Q: What does r2SCAN+rVV10 give for the reaction O-SiH2(NEt2)* + OH → O-SiH(NEt2)(OH)* + H (ligand's substitution by a radical; following O-H* + SiH2(NEt2)2 → O-SiH2(NEt2)* + HNEt2; the grafted Si is bonded to one O of the surface) on α-cristobalite SiO2(101) surface with a single-silanol density of 4.9 nm⁻² (1.63 nm² cell)?
A: The length of the new Si-O bond in the product is 1.65 Å.

Q: What does r2SCAN+rVV10 give for the reaction O-H* + Si2Cl6 → O-Si(SiCl3)Cl2* + HCl (first ligand exchange; SiCl3 = trichlorosilyl) on hydroxylated wurtzite ZnO(10-10), with 3.0 terminal OH, 3.0 bridging OH and 3.0 H2O per nm² (1.34 nm² cell)?
A: The length of the new Si-O bond in the product is 1.59 Å.

Task: estimate the r2SCAN+rVV10 result for the etch step (*Si)3SiBr + H2O(g) → (*Si)3Si(OH) + HBr(g) (H2O replacing Br) on Br/Si(111) at a coverage of one Br on every top-layer Si atom (1.15 nm² cell).
Answer: length of the new Si-O bond in the product 1.64 Å